First-principles data

bare W(110), reaction [C4H7O]* + MoOCl4 → Cl* + [C4H7O]MoOCl3* at a full inhibitor layer of butanal (bound by butanal → C4H7O* + ½ H2; 4.0 per nm²), 1.48 nm² cell; r2SCAN+rVV10; Bader charge of the reacting W atom at the transition state: 0.04 e; Bader charge of the reacting O atom at the transition state: -1.15 e; Bader charge of the reacting Mo atom at the transition state: 2.14 e; Bader charge of the reacting Cl atom at the transition state: -0.59 e